{"compound": "CaZn3O4", "space_group": "P-43m", "method": "GGA-PBEsol", "c44 [GPa]": 41.32, "Hill-averaged Poisson ratio": 0.393, "polycrystalline P-wave velocity [km s⁻¹]": 5.798, "speed of sound (shear waves, polycrystal) [km s⁻¹]": 2.432, "Debye characteristic temperature from elastic data [K]": 349.1}
{"compound": "ordered HgS0.75Se0.25", "space_group": "I4/mmm", "method": "LAK", "formation enthalpy [eV/atom]": 0.1}